Computed values

When Pb₂GeSn (space group P3m1) (-2.4% biaxial strain in the (0001) plane, other dimensions held) is calculated with r2SCAN, the density of states within about 0.2 eV of the Fermi energy is 0.138 states/eV per atom, the energy relative to the unstrained structure is 11.91 meV per atom and the half-trace of the in-plane stress tensor (compression negative) is -2.432 GPa.
When MgTaRh2 (space group P4/mmm) (on the lattice of MgWRh2) is calculated with HSE06, the density of states within about 0.2 eV of the Fermi energy is 0.648 states/eV per atom and the Fermi-surface average of v_F is 5.767 10⁵ m/s.
We ran rMS-RPBEl on Li₂NaZnF₆ (space group Fm3̄m) (remark: doubtful: the average over energy may be far from the value at the Fermi level itself, and can even change the other way) and found that its density of states within about 0.2 eV of the Fermi energy is 0.852 states/eV per atom.
We ran HISS on Ta₂W₃Ru₄ (space group P3̄m1) (remark: doubtful) and found that its density of states within about 0.2 eV of the Fermi energy is 0.585 states/eV per atom.